Simulation summary

monoclinic Ag2B2SeS3 in C2 / r²SCAN / electron Frohlich coupling: 0.443 / electron polaron binding: 16 meV / electron polaron mass: 0.40 m_e / hole Frohlich coupling: 0.826 / hole polaron binding: 30 meV / hole polaron mass: 1.4 m_e
trigonal NaNiIO6 in P312 / r²SCAN / electron Frohlich coupling: 2.99 / electron polaron binding: 168 meV / electron polaron mass: 7.1 m_e / hole Frohlich coupling: 3.37 / hole polaron binding: 190 meV / hole polaron mass: 10 m_e
trigonal KCdZn2(BO3)2F in P-31c / r²SCAN / electron Frohlich coupling: 2.68 / electron polaron binding: 137 meV / electron polaron mass: 0.80 m_e / mean longitudinal polar phonon: 50 meV
monoclinic Tl2CO3 (dithallium carbonate) in C2/m / r2SCAN+rVV10 and r2SCAN / electron Frohlich coupling: 2.70 / electron polaron binding: 88 meV / electron polaron mass: 1.0 m_e / hole Frohlich coupling: 3.78 / hole polaron binding: 125 meV / hole polaron mass: 3.0 m_e
orthorhombic BaCaO2 (barium calcium oxide) in Pnma / r²SCAN / electron Frohlich coupling: 2.89 / electron polaron binding: 160 meV / electron polaron mass: 1.4 m_e / hole Frohlich coupling: 4.46 / hole polaron binding: 251 meV / mean longitudinal polar phonon: 53 meV
cubic In7AlP8 (indium aluminum phosphide) in F-43m / r2SCAN+rVV10 and r2SCAN / electron Frohlich coupling: 0.146 / electron polaron binding: 6.3 meV / electron polaron mass: 0.11 m_e / hole Frohlich coupling: 0.335 / hole polaron binding: 15 meV / hole polaron mass: 0.61 m_e
orthorhombic SnS (stannous sulfide) in Cmc21 / r2SCAN+rVV10 and r2SCAN / electron Frohlich coupling: 0.606 / electron polaron binding: 19 meV / electron polaron mass: 0.30 m_e / hole Frohlich coupling: 0.608 / hole polaron binding: 19 meV / hole polaron mass: 0.34 m_e
hexagonal SrIn2N2 (strontium indium nitride) in P63/mmc / r²SCAN / electron Frohlich coupling: 0.312 / electron polaron binding: 19 meV / electron polaron mass: 0.12 m_e / hole Frohlich coupling: 0.735 / hole polaron binding: 46 meV / mean longitudinal polar phonon: 61 meV
tetragonal KCdAs (potassium cadmium arsenide) in P4/nmm / r2SCAN+rVV10 and r2SCAN / electron Frohlich coupling: 0.443 / electron polaron binding: 9.5 meV / electron polaron mass: 0.11 m_e / mean longitudinal polar phonon: 21 meV
orthorhombic SnGe3O8 in Immm / r²SCAN / electron Frohlich coupling: 1.17 / electron polaron binding: 92 meV / electron polaron mass: 0.30 m_e / hole Frohlich coupling: 2.78 / hole polaron binding: 225 meV / hole polaron mass: 2.6 m_e
monoclinic Ba2ZnO3 (barium zinc oxide) in C2/c / r²SCAN / electron Frohlich coupling: 2.08 / electron polaron binding: 105 meV / electron polaron mass: 0.62 m_e / mean longitudinal polar phonon: 49 meV
monoclinic SiTe (silicon monotelluride) in Cm / r2SCAN+rVV10 and r2SCAN / electron Frohlich coupling: 0.273 / electron polaron binding: 5.6 meV / electron polaron mass: 0.44 m_e / hole Frohlich coupling: 0.282 / hole polaron binding: 6.0 meV / hole polaron mass: 0.45 m_e